Formula	Functional	Poisson's ratio (Hill average)	measured
B2 CuZn	DFT (LDA)	0.378	Poisson's ratio 0.356 (298 K, adiabatic, Hill average of single-crystal elastic constants, ultrasonic)